Simulation summary

* trigonal In5 Ni1 Y3 (P31m, no. 157), neutral vacant In site (VIn) (12-fold site), 27-atom cell: DFT-LDA density of states within about 0.4 eV of the Fermi level 0.487 states/eV per atom
* rhombohedral Co1 Mo2 Ni1 Si2 (R3m, no. 160): r²SCAN+rVV10+SOC density of states within about 0.4 eV of the Fermi level 0.990 states/eV per atom
* tetragonal Mg1 Mo1 Pt6 (P4/mmm, no. 123): SCAN density of states within about 0.4 eV of the Fermi level 0.655 states/eV per atom
* tetragonal Cs1 Cu4 S3 (P4/mmm, no. 123), neutral vacant Cs site (VCs), 32-atom cell: HLE17 density of states within about 0.4 eV of the Fermi level 0.596 states/eV per atom
* rhombohedral Ca2 Ni3 Pt1 (R3̄m, no. 166), neutral N at an interstitial site (Nᵢ), 24-atom cell: MS2 density of states within about 0.4 eV of the Fermi level 0.651 states/eV per atom
* tetragonal Nb1 Ru2 Zr1 (P4/mmm, no. 123), neutral Nb antisite on the Ru site (NbRu), 32-atom cell: HSE06 hybrid DFT density of states within about 0.4 eV of the Fermi level 0.467 states/eV per atom
* IrPt2Zn (Cmmm): vdW-DF-cx density of states within about 0.4 eV of the Fermi level 0.727 states/eV per atom
* rhombohedral Mo1 S4 Ta1 (R3m, no. 160), neutral H at an interstitial site (Hᵢ), 24-atom cell: r²SCAN+D3(BJ)-ATM+SOC density of states within about 0.4 eV of the Fermi level 0.233 states/eV per atom
* InSb-IV (Cmcm, no. 63): HSE06 hybrid DFT density of states within about 0.4 eV of the Fermi level 0.293 states/eV per atom
* trigonal Mo3 Re1 S4 Se4 (P3m1, no. 156), I dopant on a Se site (ISe) (site 3 of 4), 1 in 12: optB88-vdW density of states within about 0.4 eV of the Fermi level 0.463 states/eV per atom
* Co2Pt5Ni5 (C2/m), neutral Co vacancy, 36-atom cell: DFT (PBEsol) density of states within about 0.4 eV of the Fermi level 1.358 states/eV per atom, spin polarisation near the Fermi level -37.54 %, net spin moment of the cell 23.71 μB, largest spin moment on one atom 1.964 μB
* tetragonal N3 Sc2 Ti1 (I4/mmm, no. 139): HISS density of states within about 0.4 eV of the Fermi level 0.177 states/eV per atom
* trigonal Hf1 Sn1 Zr1 (P31m, no. 157), Ti dopant on a Hf site (TiHf), 1 in 9: SOGGA density of states within about 0.4 eV of the Fermi level 0.604 states/eV per atom
* tetragonal Ca6 Nb1 O8 (I4/mmm, no. 139), neutral C at an interstitial site (Cᵢ), 30-atom cell: MS1 density of states within about 0.4 eV of the Fermi level 0.002 states/eV per atom
* Mg3CrPt12 (P4/mmm), Zn substituting for Mg (site 1 of 2), 1 in 6: r2SCAN meta-GGA density of states within about 0.4 eV of the Fermi level 0.811 states/eV per atom, spin polarisation near the Fermi level 12.16 %, net spin moment of the cell 5.262 μB, largest spin moment on one atom 3.126 μB
* Y2Ir3Rh (R-3m), neutral Y-on-Rh antisite, 24-atom cell: DFT (PBEsol) density of states within about 0.4 eV of the Fermi level 0.785 states/eV per atom
* orthorhombic Ag2 V3 (Fmmm, no. 69): r2SCAN meta-GGA density of states within about 0.4 eV of the Fermi level 0.781 states/eV per atom
* monoclinic C7 Hf3 Ta4 (C2/m, no. 12), neutral vacant C site (VC) (site 1 of 4), 42-atom cell: r²SCAN+SOC density of states within about 0.4 eV of the Fermi level 0.221 states/eV per atom
* cubic Cr1 Mo1 V2 (Fm3̄m, no. 225), neutral vanadium antisite on the Mo site, 32-atom cell: HSE06 hybrid DFT density of states within about 0.4 eV of the Fermi level 0.831 states/eV per atom
* trigonal Mg1 Rh3 Y2 (P3̄m1, no. 164): HISS density of states within about 0.4 eV of the Fermi level 0.241 states/eV per atom
* CaCuSn (P31m): rev-vdW-DF2 density of states within about 0.4 eV of the Fermi level 0.470 states/eV per atom
* tetragonal Al (I4/mmm, no. 139): r2SCAN meta-GGA (remark: doubtful) density of states within about 0.4 eV of the Fermi level 0.345 states/eV per atom
* Nb2FeGa3 (P63/mmc): HISS density of states within about 0.4 eV of the Fermi level 0.273 states/eV per atom, spin polarisation near the Fermi level -23.35 %, largest spin moment on one atom 2.731 μB
* orthorhombic B4 Co5 La2 (Fmmm, no. 69), Pt dopant on a Co site (PtCo) (site 1 of 3), 1 in 15: DFT (PBEsol) density of states within about 0.4 eV of the Fermi level 0.509 states/eV per atom
* orthorhombic ordered MgZn₁.₅Cd₀.₅Hf (Fmmm, no. 69): GAM density of states within about 0.4 eV of the Fermi level 0.414 states/eV per atom, energy of mixing from MgHfZn2 and MgHfCd2 in the P4/mmm structure 25.94 meV/atom
* cubic Hg3 Pb1 Te4 (Pm3̄m, no. 221): r2SCAN meta-GGA density of states within about 0.4 eV of the Fermi level 0.475 states/eV per atom, shear modulus (Hill average) 16.36 GPa, Young's modulus (Hill average) 44.03 GPa, Poisson's ratio (Hill average) 0.346, longitudinal speed of sound in a polycrystal 2.759 km/s, transverse speed of sound in a polycrystal 1.339 km/s
* orthorhombic Al4 Ba2 Cu1 Ga3 (C222, no. 21), Si dopant on a Ga site (SiGa) (5-fold site), 1 in 9: HSEsol density of states within about 0.4 eV of the Fermi level 0.281 states/eV per atom
* rhombohedral Au1 Co2 Si4 (R3̄m, no. 166), Ga dopant on a Si site (GaSi) (10-fold site), 1 in 16: DFT (PBEsol) density of states within about 0.4 eV of the Fermi level 0.392 states/eV per atom
* Mn3Al4 (I4/mmm), neutral Mn vacancy (8-fold site), 35-atom cell: SOGGA density of states within about 0.4 eV of the Fermi level 0.638 states/eV per atom, spin polarisation near the Fermi level -24.82 %, net spin moment of the cell 2.684 μB, largest spin moment on one atom 1.273 μB
* orthorhombic As1 Bi3 Sc4 (Cmmm, no. 65), neutral vacant Bi site (VBi) (site 2 of 2), 32-atom cell: v2-sregTM density of states within about 0.4 eV of the Fermi level 0.326 states/eV per atom
* tetragonal Hf1 N1 Ta1 (P4/nmm, no. 129): r²SCAN+SOC density of states within about 0.4 eV of the Fermi level 0.427 states/eV per atom
* In2AlN2As (Imm2), Hg substituting for In, 1 in 10: MS-PBEl density of states within about 0.4 eV of the Fermi level 0.091 states/eV per atom